| compound | symmetry | system | theory | remark | net magnetic moment [μB/atom] |
|---|---|---|---|---|---|
| manganese trifluoride | Pm-3m, cubic | spins alternating (111) planes | OFR2 | - | 0.00 |
| Pt5Ni3 intermetallic | Cmmm, orthorhombic | - | optB88-vdW | - | 0.39 |
| Fe7Ni2 intermetallic | P-3m1, trigonal | - | rVV10 | - | 2.15 |
| URh2Ge2 | I4/mmm | +1.6% uniaxial strain along [100] | LDA | - | 0.00 |
| MnNi2In3 | P4/mmm | at 4.5 GPa | r²SCAN | - | 0.00 |
| HfMn2Zn3 | P4/mmm | - | HLE17 | - | 0.00 |
| lanthanum erbium copper silicide (LaErCu2Si2) | P-3m1, trigonal | - | r²SCAN | - | 0.50 |
| Mn5In intermetallic | Cmmm, orthorhombic | +1% uniaxial strain along [010] | GGA-PBEsol | - | 0.55 |
| Mn2FePtNi2 intermetallic | P4mm, tetragonal | - | LDA+SOC | - | 1.87 |
| MnFe3CoNi3 intermetallic | Imm2, orthorhombic | on the lattice of MnFe3PtNi3 | optPBE-vdW | - | 1.69 |
| As1 Cd1 Gd1 O1 | P4/nmm, tetragonal | -2.4% biaxial strain in the (001) plane | HLE17 | - | 1.75 |
| Fe2Pt5Zn intermetallic | I4/mmm, tetragonal | spins alternating (110) planes | r²SCAN | - | 0.00 |
| MnCu4Al5 | P4/mmm | on the lattice of MnCu4Zn5 | LDA | - | 0.20 |
| Ni2Co5Cu intermetallic | Cmmm, orthorhombic | on the lattice of Pt2Co5Cu | GGA-PBEsol | - | 1.23 |
| indium cadmium chromium bromide (InCdCrBr6) | P312, trigonal | - | LDA | - | 0.33 |
| MnB4 | Pnnm | +0.75% uniaxial strain along [100] | r²SCAN | - | 0.13 |
| VFeCoGa intermetallic | F-43m, cubic | +1.6% uniaxial strain along [001] | r²SCAN | doubtful | 0.27 |
| copper(II) hexafluorotitanate | P-31c, trigonal | - | r²SCAN | - | 0.12 |
| GdLi2Au3 intermetallic | P4/mmm, tetragonal | - | HSE | - | 1.24 |
| Cd1 Mn1 O1 S1 | P4/nmm, tetragonal | on the lattice of CdCoOS | GGA-PBEsol | - | 0.99 |
| Co2Al3Ni3 | Pm | on the lattice of Co2Pd3Ni3 | r²SCAN | - | 0.46 |
| Hf2CrNi intermetallic | P4/mmm, tetragonal | - | r²SCAN | - | 0.38 |
| Al8 Gd2 Ge4 Hg1 Pt1 | C2/m, monoclinic | - | HSEsol | - | 0.89 |
| calcium manganese antimonide (CaMn2Sb2) | P-3m1, trigonal | on the lattice of CaMn2Bi2 | N12 | doubtful: it relaxed to a cell whose proportions differ from the given one's by over 8% | 1.13 |